Simulation summary

Task: estimate the r2SCAN result for TlAgCd2F8 (Pmmm).
Answer: resistivity times mean free path along worst axis 368 ×10⁻¹⁶ Ω m²

Task: estimate the r2SCAN+rVV10 result for (C₂H₆OS)(CH₂Cl₂) (#2).
Answer: formation energy -0.31 eV/atom